DFT results

Within DFT-r2SCAN, triclinic CsMo₆S₁₂ (space group P-1) is found to have a net spin moment of 0.00 μB/atom.
Within r2SCAN+rVV10, alpha-Al₂S₃ (space group P6₁) is found to have a net spin moment of 0.00 μB/atom.
monoclinic BiRh₂Te₃ (space group Pm) was studied in DFT-r2SCAN, where its net spin moment equals 0.00 μB/atom.
tetragonal Fe₂Co₃Pd₅ (space group P4/mmm) was studied in DFT-r2SCAN, where its net spin moment equals 1.30 μB/atom.
tetragonal Cu₂BeGeS₄ (space group I-42m) was studied in r2SCAN+rVV10, where its net spin moment equals 0.00 μB/atom.
Within r2SCAN+U, Ba15PbCu8W8O48 (space group Pm) is found to have a net spin moment of 0.00 μB/atom.
monoclinic Hf₃N₄ (space group P2₁/m) was studied in DFT-r2SCAN, where its net spin moment equals 0.00 μB/atom.
Within r2SCAN+rVV10, monoclinic NaInGeSe₄ (space group P2₁) is found to have a net spin moment of 0.00 μB/atom.
triclinic Ba₃MoO₆ (space group P1) was studied in DFT-r2SCAN, where its net spin moment equals 0.00 μB/atom.
tetragonal Na₂Li₄VSbS₈ (space group P-42m) was studied in r2SCAN+rVV10, where its net spin moment equals 0.00 μB/atom.
hexagonal RbHf₃N₄ (space group P6₃mc) was studied in DFT-PBEsol, where its net spin moment equals 0.00 μB/atom.
AgMgAlS3 (space group C2221) was studied in r2SCAN+rVV10, where its net spin moment equals 0.00 μB/atom.
cubic Ni₂Cu₂Be₃Si (space group Pn-3m) was studied in DFT-r2SCAN, where its net spin moment equals 0.00 μB/atom.
CrSn2O4(PO4)2 (space group Pbcn) was studied in r2SCAN+rVV10, where its net spin moment equals 0.00 μB/atom.
Within DFT-r2SCAN, alpha-AgVO₃ is found to have a net spin moment of 0.00 μB/atom.
trigonal Ba₂P₂S₆ (space group P-3m1) was studied in r2SCAN+rVV10, where its net spin moment equals 0.00 μB/atom.
Ag23GaBAs7S32 (space group Cm) was studied in r2SCANh, where its net spin moment equals 0.00 μB/atom.
tetragonal Sr₂MnSi₂O₇ (space group P-42₁m) was studied in r2SCAN+U, where its net spin moment equals 0.00 μB/atom.
Within DFT-r2SCAN, hexagonal TiBeGe (space group P6₃/mmc) is found to have a net spin moment of 0.00 μB/atom.
tetragonal BeAl₂Si₂O₈ (space group I4₁/acd) was studied in DFT-r2SCAN, where its net spin moment equals 0.00 μB/atom.
orthorhombic CaHg₂Cd₃F₁₂ (space group Pmm2) was studied in r2SCAN+rVV10, where its net spin moment equals 0.00 μB/atom.
monoclinic CdZn₃As₄O₁₄ (space group P2₁) was studied in DFT-r2SCAN, where its net spin moment equals 0.00 μB/atom.
Rb2NaLiYb4I12 (space group C2/m) was studied in r2SCAN+rVV10, where its net spin moment equals 0.00 μB/atom.
Within DFT-r2SCAN, rhombohedral AlRuO₃ (space group R32) is found to have a net spin moment of 0.00 μB/atom.